First-principles data

amorphous InGaZnO_x (In/Ga/Zn molar ratio 1/1/4), Zn atom (neighbours O at 1.97, 1.99, 2.27 and 2.29 Å; H at 1.64 Å; nearest metal Ga at 2.87 Å; 1.64 Å from the defect) at interstitial H (charge -1; as H on metal; nearest metals Zn at 1.6 Å, Zn at 1.7 Å, In at 2.9 Å, In at 2.9 Å and Zn at 3.0 Å) by r²SCAN ΔSCF (remark: not checked against measurements; a learned potential made the glass; usually not the lowest form at this charge; without the cell's charged background, about 0.2 eV higher per unit of positive charge) → core-level Zn 2p binding-energy shift (relative to its element's mean in the defect-free film) 0.20 eV
amorphous In-Ga-Zn oxide (In:Ga:Zn = 4:1:1), nearest metal to an H on metal at interstitial H (charge -1) by LAK ΔSCF on r²SCAN geometries (remark: not checked against measurements; a learned potential made the glass; without the cell's charged background, about 0.2 eV higher per unit of positive charge; some sites include a lasting rearrangement of the glass; most sites probably have a lower form) → core-level Zn 2p binding-energy shift (relative to its element's mean in the defect-free film, mean over 10 sites where that is Zn) -0.01 eV, core-level Zn 2p binding-energy shift (relative to its element's mean in the defect-free film, lowest of 10 sites where that is Zn) -0.32 eV, core-level Zn 2p binding-energy shift (relative to its element's mean in the defect-free film, highest of 10 sites where that is Zn) 0.34 eV, core-level Zn 2p binding-energy shift (relative to its element's mean in the defect-free film, mean over the 7 sites where it's bonded to 3 O and 1 H) -0.08 eV, core-level Zn 2p binding-energy shift (relative to its element's mean in the defect-free film, mean over the 3 sites where it's bonded to 4 O and 1 H) 0.16 eV